First-principles data

* NaZnAsO4 (I-4), (100) surface, 7.7 Å film: DFT-PBEsol valence band maximum below the vacuum level 7.10 eV
* SiC (carborundum) (P3m1), Na-for-Si substitution (site 3 of 5), 1 in 35: MN15 calculated widest band gap in the vicinity of the Fermi level 2.629 eV, calculated occupied-unoccupied gap 2.629 eV, net μ_spin per cell 3 μB, maximum local spin moment 0.312 μB [observed: undoped SiC (phase not stated): band gap = 3.2 eV]
* MoP2 (Cmc21), Ni substituting for Mo, 1 in 12: DFT-HSE06 substitution energy 2.30 eV
* Pd6In5Sn3 (Cm): DFT-PBEsol formation enthalpy -0.43 eV atom⁻¹
* ZrCo4P2 (P42/mnm): DFT-r2SCAN (remark: doubtful) single-crystal elastic constant C44 113.0 GPa, Poisson's ratio νH in the Hill approximation 0.268, polycrystalline longitudinal sound velocity 6.244 km s⁻¹, S-wave velocity of the polycrystalline material 3.515 km s⁻¹, θD from the mean sound velocity 508.1 K
* Cs2PtSSe (Imm2), neutral S on the Se site, 35-atom cell, from the pure elements: PET-OMat-S (machine-learned potential) E_f -0.01 eV
* Sc3GaO (Pm-3m), neutral Ga on the Sc site, 40-atom cell, from the pure elements: DFT (LDA) (remark: doubtful: it includes the strain energy of another functional's geometry) E_f 2.22 eV
* Au7Ag3 (P-1): DFT-r2SCAN unit-cell edge length a 4.039 Å, unit cell dimension b 5.886 Å, cell length c 7.737 Å
* Pd5CuSn2 (Pbam), neutral Cu vacancy defect, 32-atom cell, from the pure elements: DFT-HSE06 (remark: doubtful: it includes the strain energy of another functional's geometry) E_f 0.71 eV
* ZrMnRh2 (P4/mmm), neutral Rh on the Mn site, 32-atom cell, from the pure elements: MACE-MPA-0 (machine-learned potential) (remark: not the ground state) E_f 0.00 eV
* NaO3 (sodium ozonide) (Imm2), (110) surface plane, 13.4 Å film: DFT-HSE06 (remark: doubtful: it includes the strain energy of another functional's geometry) surface formation energy 0.02 J m-2
* Y4RuPt3 (P4/mmm): vdW-DF2 D(E) averaged from about 0.4 eV below to about 0.4 eV above EF 0.466 states/eV per atom
* Pt5PdTe12 (C2/m): rev-vdW-DF2 D(E) averaged from about 0.4 eV below to about 0.4 eV above EF 0.398 states/eV per atom
* Hf4TaNbSe6Te6 (P1): rev-vdW-DF2 (remark: doubtful: it includes the strain energy of another functional's geometry) formation energy referenced to the Cm phases of Hf2TaSe3Te3 and Hf2NbSe3Te3 -0.877 meV atom⁻¹
* 2H-niobium(IV) sulfide, Ga-for-Nb substitution, 1 in 8: PET-OMat-S (machine-learned potential) (remark: doubtful: it includes the strain energy of another functional's geometry) substitution energy 3.59 eV
* Cu2ZnSiS2Te2 (C2), Se-for-Te substitution, 1 in 8: DFT-r2SCAN unit-cell edge length a 12.35 Å, unit cell dimension b 5.575 Å, cell length c 5.556 Å, mean dopant–neighbour distance over the 4 closest atoms 2.445 Å, change in cell volume per atom -1.399 %